DFT results

Formula & Space group & measured & Method & Result \\
\hline
chalcopyrite InGaAs$_{2}$ & - & Ga0.5In0.5As (alloy, F-43m): band gap = 0.72 eV (polycrystal, 300 K, direct, n = 5e16 to 2.5e18 cm-3, photoconductivity), band gap = 0.81 eV & HSE06 hybrid DFT & theoretical direct gap E$_{g}$^dir 0.86 eV; theoretical band gap with SOC 0.76 eV \\
CrF3·9H2O & R3 & - & r2SCAN+U+rVV10 & m$_{h}$* (ab plane) 50 mₑ \\